Simulation summary

InGaZnO<sub>4</sub> (IGZO) (#10), Ag on the Ga site, row-ordered Ga/Zn, charge state -1, S = 1/2, approximate Cs symmetry
functional: HSE06
summed spin population Σρ(Ag): 0.50 electrons
summed spin population Σρ(Ga): 0.00 electrons
summed spin population Σρ(In): 0.00 electrons
summed spin population Σρ(O): 0.51 electrons
summed spin population Σρ(Zn): 0.00 electrons